bixbyite diindium trioxide, silicon–silicon defect pair (Si_In–Si_In), charge +2, C1 symmetry, local vibrational mode: the 2nd highest of 8 found about its light atoms, mainly a stretch of O-Si
functional: HSE06 at r²SCAN's lattice
remark: its lab check passed, but had no case like this; further local modes may be missing
harmonic wavenumber: 813 cm-1

α-cristobalite SiO2(101) with 4.9 single silanols per nm², band of the O-H stretch of weakly hydrogen-bonded OH bonded to Si (the higher in wavenumber of 2 such; 2 modes per cell) at the reacting site before the step O-H* + SiMe2(NMe2)2 → O-SiMe2(NMe2)* + HNMe2, 1.6 nm² cell
functional: r²SCAN+rVV10
remark: not checked against measurements
infrared intensity (per cell, field normal to the surface): 8.4 km/mol

p(2×2) asymmetric-dimer reconstruction of clean Si(100), Ti atom (in C6H18N3Ti; bonded to 3 N, and to Si of the surface) of the adsorbed product of the step Ti(NMe2)4 → Ti(NMe2)3* + NMe2*, coverage 0.85 per nm²
functional: r²SCAN ΔSCF on r²SCAN+rVV10 geometries
remark: not checked against measurements; the product may have lower forms; less sure for a transition metal in a compound
initial-state part of the Ti 2p3/2 shift (relative to Ti bonded to 4 N in gaseous Ti(NMe2)4): 2.34 eV

zinc blende indium monophosphide, interstitial zirconium (Zrᵢ) diffusion, path: the lowest for long-range travel, charge +4
functional: DFT-PBEsol
remark: the same calculation in r2SCAN missed its lab check
migration volume (positive if pressure raises the barrier): 2.0 Å³
slope of the migration barrier with tensile biaxial strain in the (001) plane: -7 meV/%
slope of the migration barrier with tensile strain under uniaxial stress along [110] (minimum over orientations): -33 meV/%
slope of the migration barrier with tensile strain under uniaxial stress along [110] (maximum over orientations): 25 meV/%